{"formula": "reaction Co(Me-amd)* + O* → Co* + CH3NC(CH3)(O)NCH3* on Co(0001)", "case": "Me-amd: N,N'-dimethylacetamidinate", "xc": "rev-vdW-DF2", "remark": "this method puts whole depositions too far uphill", "reaction energy with each species adsorbed separately [eV]": 1.29}